{"compound": "CdO (cadmium oxide)", "space_group": "P3221", "system": "on the lattice of HgO", "method": "r2SCAN+rVV10", "mean density of states in a window of roughly ±0.4 eV centred on E_F [states/eV per atom]": 0.160}
{"compound": "YSc3Al4Sn4", "space_group": "Cm", "method": "r2SCAN", "mean density of states in a window of roughly ±0.4 eV centred on E_F [states/eV per atom]": 0.381}
{"compound": "Hf3ZrTa2N6", "space_group": "C2", "method": "r2SCAN", "mean density of states in a window of roughly ±0.4 eV centred on E_F [states/eV per atom]": 0.321, "highest phonon frequency at q = 0 for the cell used in the calculation [cm⁻¹]": 588.6}
{"compound": "SrCaRh2Sn2", "space_group": "Imma", "method": "r2SCAN+D3(BJ)-ATM", "mean density of states in a window of roughly ±0.4 eV centred on E_F [states/eV per atom]": 0.643, "ΔE_mix vs. P4/nmm SrRhSn and P4/nmm CaRhSn [meV/atom]": 6.785}